Calculated properties

- La6PSb5 [No. 12], Ca_La defect (site 2 of 2), site fraction 1/18: r²SCAN+SOC (remark: doubtful) density of states within about 0.4 eV of the Fermi level 0.261 states/eV per atom
- CePd2Al2In6 [No. 12]: HSE12s theoretical band gap 0.00 eV
- NbCrCo [Amm2], neutral Cr vacancy (site 2 of 3), 36-atom cell: HSE06 density of states within about 0.4 eV of the Fermi level 0.785 states/eV per atom
- In3Te [R-3m], (11-20) surface, 4.1 Å film: r2SCAN (remark: doubtful) density of states within about 0.2 eV of the Fermi level 0.261 states/eV per atom
- In2Ga2AsSb3 [No. 6], neutral Sb_Ga defect (next to 4 Sb), 32-atom supercell: PBEsol theoretical gap between filled and empty levels 0.000 eV
- MgCdSSe(11-20) surface [No. 156], 8.3 Å thick film: PBEsol theoretical smallest direct gap 2.276 eV
- Lu2ZrO5, slab model of the (001) surface, roughly 11 angstroms thick, using the ordered phase's crystallographic axes, outermost lutetium atoms replaced by yttrium: vdW-DF2 theoretical band gap 3.25 eV
- PbBi2S4 [No. 166], 2D sheet, 2-layer-thick film: vdW-DF-cx electron affinity 5.35 eV
- Pt3Sn4 [C2/m]: r2SCAN density of states within about 0.4 eV of the Fermi level 0.306 states/eV per atom
- trisilver tetroxide [No. 14]: r2SCAN shortest distance between two atoms 2.033 Å
- Fe6Ga(0001) surface [No. 166], 17.1 Å thick film: HSE06 theoretical band gap 0.00 eV
- Zr2TiGeO8 [No. 21], substitutional vanadium impurity at the Ti site, site fraction 1/4: r²SCAN+D3(BJ) (remark: doubtful: it includes the strain energy of another functional's geometry) substitution energy 2.47 eV
- PdPb2 [No. 140]: r2SCAN density of states within about 0.2 eV of the Fermi level 0.482 states/eV per atom
- Sc3Zn2Ga [No. 123], neutral Sc_Zn defect, 24-atom host supercell, chemical potentials taken from the elemental phases: r²SCAN+D3(BJ)+SOC (remark: doubtful: it includes the strain energy of another functional's geometry) defect formation energy 1.79 eV
- Pt4SSe4Te3 [No. 6]: r2SCAN density of states within about 0.4 eV of the Fermi level 0.302 states/eV per atom
- two-layer pseudowollastonite (CaSiO3) [C2/c]: HISS theoretical widest gap near the Fermi level 7.512 eV, theoretical gap between filled and empty levels 7.512 eV
- Al5As3Sb2 [Cm]: GW (G0W0@r²SCAN) theoretical widest gap near the Fermi level 1.627 eV, theoretical gap between filled and empty levels 1.627 eV
- ZrTi2SnS8 [P2/m], neutral S vacancy (site 3 of 4), 24-atom cell: rVV10 density of states within about 0.4 eV of the Fermi level 0.216 states/eV per atom
- BaCu3S3 [No. 223], neutral S_i defect, 28-atom supercell: PBEsol density of states within about 0.4 eV of the Fermi level 0.366 states/eV per atom
- Hf3PtS8 [No. 10], 2D sheet, 2-layer-thick film: TASK ionization potential 6.67 eV
- Y6ZnSe5 [No. 12], neutral Zn_i defect, 36-atom host supercell, chemical potentials taken from the elemental phases: HSE06 (remark: doubtful: it includes the strain energy of another functional's geometry) defect formation energy 3.04 eV
- Ti4Ag3 [No. 139]: EAM (force field) volume 17.8 Å³ per atom
- MgZn3Ga2 [Immm], Ca substituting for Mg, 1 in 6: r²SCAN+rVV10 density of states within about 0.4 eV of the Fermi level 0.249 states/eV per atom
- La2Zn6Ge3 [No. 189], Ga_Zn defect (7-fold site), site fraction 1/18: r2SCAN substitution energy 0.46 eV
- HfPt2O6(10-11) surface [No. 162], 12.5 Å thick film: SevenNet-0 (machine-learned potential) surface energy 0.89 J/m²
- Y4ZnC2Bi(11-20) surface [No. 187], 5.4 Å thick film: r2SCAN mean distance to the nearest neighbour 2.463 Å, distance between the film's outermost nuclei 4.328 Å, shortest distance between two atoms 2.245 Å
- Cd3S2Te [Cm], In substituting for Cd (next to 3 S and 1 Te), 1 in 15: HSE06 theoretical widest gap near the Fermi level 1.110 eV, theoretical gap between filled and empty levels 0.000 eV
- Mg6ZnAl [No. 187], Hg_Al defect, site fraction 1/6: PET-OMat-S (machine-learned potential) substitution energy -0.63 eV
- YC [C2/m], neutral H interstitial, 24-atom cell: r2SCAN largest shift of a host atom 0.096 Å
- famatinite-type Cu3AsSe4, Ca_Cu defect (site 1 of 2), site fraction 1/12: r2SCAN lattice constant a 5.703 Å, lattice constant c 10.99 Å, mean distance from the doped site to its 4 nearest neighbours 2.792 Å, change in volume per atom 4.239 %
- CsRb2BiF6 [R3], Zr substituting for Bi, 1 in 4: PBEsol theoretical widest gap near the Fermi level 4.595 eV, theoretical gap between filled and empty levels 0.000 eV
- SrInAlGe2(11-20) surface [No. 156], 8.7 Å thick film: PBEsol+D3 electron affinity 3.55 eV